First-principles data

formula, space group, case, method, isotropic part of the nitrogen-14 hyperfine tensor [MHz], axial part b of the ¹⁴N hyperfine interaction (A∥ = a_iso + 2b) [MHz], ¹⁴N nuclear quadrupole coupling constant [MHz], Voronoi atomic spin population ρ [electrons]
wurtzite AlN, P63mc, "interstitial N next to interstitial N, charge +1, spin 1/2, about C1 symmetry, nucleus: N with 1 N at 1.40 Å and 3 Al at 1.88 to 1.93 Å, 1.4 Å from the atom with the most spin", DD-PBE0 on HSE06 geometries, -0.01, 3.55, 5.10, 0.054